Computed values

HISS+SOC predicts that silver tetrachloroaurate in No. 15 has a computed smallest direct gap of 2.824 eV.

HSEsol predicts that the (101) face of ZnAu₂At₄ in No. 121 (11.4-Å-thick slab) has a computed smallest direct gap of 1.816 eV.

sX-LDA predicts that MoSTe in No. 59 has a computed smallest direct gap of 1.169 eV.

r²SCAN+rVV10 gives the (100) surface of MgCdSSe in Pmn21 (6.2 Å film) a computed smallest direct gap of 2.819 eV.